Computed values

clean Ru(0001), reaction HfCp(NMe2)3 → C11H22HfN3* + H* (by C-H scission; HfCp(NMe2)3 = (cyclopentadienyl)tris(dimethylamido)hafnium) at a full inhibitor layer of bis(dimethylamino)dimethylsilane (bound by SiMe2(NMe2)2 → SiC6H17N2* + ½ H2; 1.9 per nm²), slab cell with a surface area of 1.57 nm² | r²SCAN+rVV10 (remark: not checked against measurements; an unconfirmed saddle; the inhibitors move aside, over an unknown barrier) | apparent activation energy relative to the separated reactants: 0.34 eV | ΔE‡ (from the adsorbed state): 1.14 eV | ΔETS, inhibited minus uninhibited surface, each at its best site: 3.39 eV
α-cristobalite SiO2(101) with 4.9 single silanols per nm², reaction O-[C3H9Si]* + Ru(EtCp)2 → O-Ru(EtCp)* + [C3H9Si]EtCp (Ru(EtCp)2 = bis(ethylcyclopentadienyl)ruthenium) at a full inhibitor layer of (dimethylamino)trimethylsilane (bound by SiMe3(NMe2) + H* → SiC3H9* + C2H7N; 2.5 per nm²), less one molecule per cell,, 1.63 nm² cell | rev-vdW-DF2//r²SCAN+rVV10 (remark: not checked against measurements; a higher saddle may lie on the way; from a constrained structure, not a true saddle) | apparent activation energy relative to the separated reactants: 2.78 eV | ΔE‡ (from the adsorbed state): 3.52 eV
hydrogenated amorphous silicon carbide (SiC:H) with 42% H (modelled as Si40C44H60), reaction Si-H + NH3 → Si-NH2 + H2 of one molecule with one Si-H bond, mean over 3 typical bonds | rev-vdW-DF2 on r²SCAN+rVV10 geometries (remark: barely checked against measurements; the glass is a bond-switching model; probably about 0.2 eV too low, to judge by coupled cluster on molecules; at some sites a higher saddle may lie on the way) | barrier height ΔE‡ relative to the infinitely separated molecule and glass: 2.03 eV | Ea (from the molecule's lowest state next to the bond): 2.08 eV
clean W(110), reaction Hf(NMe2)4 → C8H23HfN4* + H* (by C-H scission; Hf(NMe2)4 = tetrakis(dimethylamido)hafnium) at a full inhibitor layer of acetic acid (bound by AcOH → C2H3O2* + ½ H2; 7.4 per nm²), slab cell with a surface area of 1.48 nm² | rev-vdW-DF2//r²SCAN+rVV10 (remark: not checked against measurements; the inhibitors move aside, over an unknown barrier) | apparent activation energy relative to the separated reactants: 2.45 eV | ΔE‡ (from the adsorbed state): 2.95 eV | ΔETS, inhibited minus uninhibited surface, each at its best site: 5.49 eV | reaction energy to the adsorbed products, relative to the separated reactants: 1.27 eV
amorphous Al2O3 with 7.2×10¹⁴ OH/cm², reaction O-H* + MoO2Cl2 → O-MoO2Cl* + HCl at a full inhibitor layer of 2,2,6,6-tetramethyl-3,5-heptanedione (enol) (bound by Hthd + OH* → C11H19O2* + H2O; 1.8 per nm²), less one molecule per cell,, slab cell with a surface area of 1.11 nm² | rev-vdW-DF2//r²SCAN+rVV10 (remark: not checked against measurements; one patch of a glass that a learned potential made; the slab has a lower form) | apparent activation energy relative to the separated reactants: -0.80 eV | ΔE‡ (from the adsorbed state): 0.66 eV | reaction energy to the adsorbed products, relative to the separated reactants: -1.16 eV | reaction energy including product desorption, relative to the separated reactants: -0.79 eV
clean Mo(110), reaction MoO2Cl2 → MoOCl2* + O* at a full inhibitor layer of pyrrole (bound by pyrrole → C4H4N* + ½ H2; 4.6 per nm²), slab cell with a surface area of 1.54 nm² | rev-vdW-DF2//r²SCAN+rVV10 (remark: not checked against measurements; from a constrained structure, not a true saddle; the inhibitors move aside, over an unknown barrier; the top may be a constrained point on the way into the layer) | apparent activation energy relative to the separated reactants: -0.30 eV | ΔETS, inhibited minus uninhibited surface, each at its best site: 4.34 eV
pristine TiN(100), reaction Ru(EtCp)(dmpd) → Ru(dmpd)* + EtCp* (Ru(EtCp)(dmpd) = (2,4-dimethylpentadienyl)(ethylcyclopentadienyl)ruthenium) at a full inhibitor layer of butanal (bound by butanal → C4H7O* + ½ H2; 5.6 per nm²), slab cell with a surface area of 1.78 nm² | r²SCAN+rVV10 (remark: not checked against measurements; a surface atom is drawn up, over an unknown barrier; from a constrained structure, not a true saddle) | apparent activation energy relative to the separated reactants: 6.10 eV | ΔE‡ (from the adsorbed state): 6.67 eV | ΔETS, inhibited minus uninhibited surface, each at its best site: 5.83 eV
amorphous HfO2 with 6.7×10¹⁴ OH/cm², reaction O-H* + HfCp(NMe2)3 → O-Hf(C5H5)(NMe2)2* + HNMe2 (HfCp(NMe2)3 = (cyclopentadienyl)tris(dimethylamido)hafnium) at a full inhibitor layer of isopropanol (bound by iPrOH + OH* → C3H7O* + H2O; 5.0 per nm²), less one molecule per cell,, slab cell with a surface area of 1.19 nm² | r²SCAN+rVV10 (remark: not checked against measurements; from a constrained structure, not a true saddle; one patch of a glass that a learned potential made) | apparent activation energy relative to the separated reactants: 3.56 eV | ΔE‡ (from the adsorbed state): 4.26 eV | ΔETS, inhibited minus uninhibited surface, each at its best site: 5.29 eV
clean Cu(111), reaction Hf(OtBu)4 → Hf(OtBu)3* + OtBu* (Hf(OtBu)4 = tetrakis(tert-butoxo)hafnium) at a full inhibitor layer of butylphosphonic acid (bound by BuPO3H2 → PC4H10O3* + ½ H2; 5.4 per nm²), less one molecule per cell,, slab cell with a surface area of 1.48 nm² | optB88-vdW//r²SCAN+rVV10 (remark: not checked against measurements; a surface atom is drawn up, over an unknown barrier; from a constrained structure, not a true saddle; the inhibitors move aside, over an unknown barrier; the reference layer relaxed to a lower form) | apparent activation energy relative to the separated reactants: 2.23 eV | ΔE‡ (from the adsorbed state): 3.34 eV | ΔETS, inhibited minus uninhibited surface, each at its best site: 2.99 eV
Si(100)-(2×1) with two H per dimer, one on each dimer atom, reaction Si-H* + MoO2Cl2 → Si-(MoO2Cl2·H)*, slab cell with a surface area of 1.18 nm² | HSE06-D3(BJ)//r²SCAN+rVV10 with a ωB97M-V cluster correction (remark: r2SCAN+rVV10 missed its lab check on barriers) | apparent activation energy relative to the separated reactants: 0.31 eV
hydroxylated m-ZrO2(-111) with 4.5 × 10¹⁴ bridging OH/cm², reaction O-H* + Zr(NMe2)4 → O-Zr(NMe2)3* + HNMe2 (Zr(NMe2)4 = tetrakis(dimethylamido)zirconium) at a full inhibitor layer of (dimethylamino)trimethylsilane (bound by SiMe3(NMe2) + H* → SiC3H9* + C2H7N; 3.0 per nm²), less one molecule per cell,, slab cell with a surface area of 1.33 nm² | ωB97M-V//r²SCAN+rVV10 (remark: not checked against measurements; a higher saddle may lie on the way; an unconfirmed saddle) | apparent activation energy relative to the separated reactants: -0.95 eV | ΔE‡ (from the adsorbed state): 0.53 eV | ΔETS, inhibited minus uninhibited surface, each at its best site: 1.76 eV
non-crystalline SiCN hydrogenated to 39 at.% H (cell formula Si36N22C28H54), reaction Si-CH3 + HF → Si-F + CH4 of one molecule with one Si-CH3 bond, one representative bond, d(Si–C) = 1.87 Å, attacked Si bound to 1 H + 3 C, leaving C to 3 H + 1 Si, angles to the bond at C = 105°, 113°, 114° | PBE0-D3(BJ) on r²SCAN+rVV10 geometries (remark: barely checked against measurements; the glass is a bond-switching model; probably about 0.2 eV too low, to judge by coupled cluster on molecules) | barrier height ΔE‡ relative to the infinitely separated molecule and glass: 1.55 eV | Ea (from the molecule's lowest state next to the bond): 2.06 eV
amorphous Si3N4 with 4.3×10¹⁴ cm⁻² NH2 and 4.3×10¹⁴ cm⁻² NH, reaction Ru(tmm)(CO)3 → Ru(tmm)(CO)2* + CO (Ru(tmm)(CO)3 = tricarbonyl(trimethylenemethane)ruthenium) at a full inhibitor layer of acetylacetone (enol) (bound by Hacac + NH2* → C5H7O2* + NH3; 3.4 per nm²), slab cell with a surface area of 1.16 nm² | optB88-vdW//r²SCAN+rVV10 (remark: not checked against measurements; from a constrained structure, not a true saddle; its edge-sharing tetrahedra may be unusually reactive; one patch of a glass that a learned potential made; the slab has a lower form) | apparent activation energy relative to the separated reactants: 5.75 eV | ΔE‡ (from the adsorbed state): 6.39 eV | ΔETS, inhibited minus uninhibited surface, each at its best site: 5.04 eV
clean, fully strained Si0.5Ge0.5(001)-2×1, lattice-matched in plane to Si (strain −2.0%), reaction PH3(g) → PH2* + H* (dissociative adsorption) at the two atoms of one dimer (bare Ge and bare Ge), lateral cell area of 2.36 nm² | rev-vdW-DF2//r²SCAN+rVV10 (remark: r2SCAN+rVV10 missed its lab check on barriers; one random arrangement of the alloy) | TS energy vs. separated reactants: 0.11 eV | activation energy for the back reaction: 1.30 eV
amorphous La2Si2O7, reaction La-O + H2O → La-OH + H-O of one molecule with one La-O bond, at one 2.64 Å bond picked as typical, with the attacked La bonded to 8 O, and the leaving O to 1 Si and 3 La at angles of 94°, 98° and 113° to the bond | r²SCAN on r²SCAN+rVV10 geometries (remark: barely checked against measurements; a learned potential made the glass; other bonds change too; probably about 0.2 eV too low, to judge by coupled cluster on molecules; the search is unsure in glasses with a metal; the attacked bond doesn't fully break; a higher saddle may lie on the way) | barrier height ΔE‡ relative to the infinitely separated molecule and glass: 0.57 eV | Ea (from the molecule's lowest state next to the bond): 1.26 eV
bare WC(0001), ending in W, reaction SiMe3(NMe2) → SiC4H12N* + CH3* (SiMe3(NMe2) = (dimethylamino)trimethylsilane), slab cell with a surface area of 0.88 nm² | optB88-vdW//r²SCAN+rVV10 (remark: r2SCAN+rVV10 missed its lab check on barriers) | apparent activation energy relative to the separated reactants: -0.44 eV
SiBCN glass (H atomic fraction 8%, model stoichiometry Si28B24N54C8H10), reaction B-N + H2 → B-H + H-N of one molecule with one B-N bond, search over bonds of this kind, lowest result | PBE0-D3(BJ) on r²SCAN+rVV10 geometries (remark: barely checked against measurements; the glass is a bond-switching model; this glass's gap and easiest reactions may be those of defects; probably about 0.2 eV too low, to judge by coupled cluster on molecules) | barrier height ΔE‡ relative to the infinitely separated molecule and glass: 0.63 eV
a-SiOₓ (x = 1.75, Si40O70 model), reaction Si-O + HF → Si-F + H-O of one molecule with one Si-O bond, attack at the Si of one SiO4 unit, 1.62 Å bond taken as typical, leaving O shared by 2 Si with a bridging angle of 125° | r²SCAN+rVV10 (remark: barely checked against measurements; the glass is a bond-switching model; probably about 0.2 eV too low, to judge by coupled cluster on molecules; the attacked bond doesn't fully break) | barrier height ΔE‡ relative to the infinitely separated molecule and glass: 0.83 eV | Ea (from the molecule's lowest state next to the bond): 1.31 eV